bare TiN(100), reaction MoO2Cl2 → MoO2Cl* + Cl* at a full inhibitor layer of isopropanol (bound by iPrOH → C3H7O* + ½ H2; 5.0 per nm²), 1.78 nm² cell by rev-vdW-DF2//r²SCAN+rVV10 (remark: not checked against measurements) => energy change of reaction from isolated reactants to adsorbed products -0.25 eV
amorphous HfO2 with 6.7×10¹⁴ OH/cm², reaction O-[C3H9Si]* + Hf(OiPr)4 → O-Hf(OiPr)3* + [C3H9Si]OiPr (Hf(OiPr)4 = tetraisopropoxohafnium) at a full inhibitor layer of (dimethylamino)trimethylsilane (bound by SiMe3(NMe2) + H* → SiC3H9* + C2H7N; 2.5 per nm²), 10 Pa gas pressure, 1.19 nm² cell by transition-state theory on ωB97M-V//r²SCAN+rVV10 (remark: not checked against measurements; crowded by its periodic images; one patch of a glass that a learned potential made; with estimated vibrations) => log10 of the forward rate constant from the adsorbed state (s⁻¹) at 250 °C -2.3
α-cristobalite SiO2(101) (Si-H coverage 4.9 nm⁻²), reaction Si-H* + Hf(MeCp)2Me(OMe) → Si-OMe* + HfH(MeCp)2Me (Hf(MeCp)2Me(OMe) = methoxo(methyl)bis(methylcyclopentadienyl)hafnium), A = 1.63 nm² per cell by rev-vdW-DF2//r²SCAN+rVV10 (remark: not checked against measurements) => energy change of reaction from isolated reactants to adsorbed products -0.12 eV, overall reaction energy, separated reactants to separated products 0.36 eV, product desorption energy 0.48 eV
bare W(110), reaction [C2H3O2]* + WF6 → F* + [C2H3O2]WF5* at a full inhibitor layer of acetic acid (bound by AcOH → C2H3O2* + ½ H2; 7.4 per nm²), 1.48 nm² cell by r²SCAN+rVV10 (remark: not checked against measurements; a higher saddle may lie on the way; its electronic state is in doubt; the adsorbed precursor is ionized, so this holds only at about one per cell) => activation barrier relative to the adsorbed state 3.03 eV
bare Ru(0001), reaction Ru(EtCp)2 → C14H17Ru* + H* (by C-H scission; Ru(EtCp)2 = bis(ethylcyclopentadienyl)ruthenium) at a full inhibitor layer of (diethylamino)trimethylsilane (bound by SiMe3(NEt2) → SiC7H18N* + ½ H2; 1.9 per nm²), 1.57 nm² cell, gas at 10 Pa by transition-state theory on rev-vdW-DF2//r²SCAN+rVV10 (remark: not checked against measurements; assumes that the H is carried off; the inhibitors move aside, over an unknown barrier; with estimated vibrations) => log10(net TOF / s⁻¹) at 150 °C, without competing reactions -6.8, log10(net TOF / s⁻¹) at 250 °C, without competing reactions -5.8, log10(net TOF / s⁻¹) at 350 °C, without competing reactions -5.1
amorphous Al2O3 with 7.2×10¹⁴ OH/cm², reaction O-H* + MoO2Cl2 → O-MoO2Cl* + HCl at a full inhibitor layer of (dimethylamino)dimethyl(octyl)silane (bound by SiMe2(nOct)(NMe2) + H* → SiC10H23* + C2H7N; 2.7 per nm²), A = 1.11 nm² per cell by ωB97M-V//r²SCAN+rVV10 (remark: not checked against measurements; an unconfirmed saddle; one patch of a glass that a learned potential made; the slab has a lower form) => transition-state energy referenced to the reactants at infinite separation 0.63 eV, activation barrier relative to the adsorbed state 1.29 eV